Simulation summary

compound  case  theory  remark  quadrupole coupling C_Q of ¹⁷O [MHz]
amorphous InGaZnO4 of low density (5.53 g/cm³)  O atom (bonded to 3 In and 1 Zn at 1.98 to 2.32 Å), defect-free, quenched sample 4  r2SCAN with semicore states  such values missed their lab check; a learned potential made the glass  -2.46